ordered ZrS1.5Se0.5, 2D slab; GGA-PBEsol; nearest-neighbor distance averaged over all atoms: 2.564 Å; vertical distance between the top and bottom atoms: 3.069 Å; lattice constant a: 3.658 Å; unit-cell edge length b: 6.334 Å; ⟨dNN⟩ (Zr site, 6-fold coordination): 2.581 Å